First-principles data

We ran r2SCAN+rVV10 on an orthorhombic (Pca2_1) Hf$_{0.5}$Zr$_{0.5}$O$_{2}$(001) ferroelectric capacitor with Mo(110) electrodes at zero bias (8 cation planes thick, ordered alloy, bcc Mo strained to fit the film, abrupt single-domain model, polarization counted from cubic fluorite, with Zr in place of all the outermost cations at its top interface, polarized toward the top interface, at the interface that the polarization points away from) (remark: not checked against measurements) and found that its area-normalised count of contacts from film oxygen to electrode molybdenum is 18.9 per nm², its minimum distance between O in the film and Mo in the electrode is 2.06 Å, its average O–Mo contact length (O in the film, Mo in the electrode) is 2.18 Å, its area-normalised count of contacts from film hafnium to electrode molybdenum is 12.6 per nm², its minimum distance between Hf in the film and Mo in the electrode is 2.95 Å and its average Hf–Mo contact length (Hf in the film, Mo in the electrode) is 3.43 Å.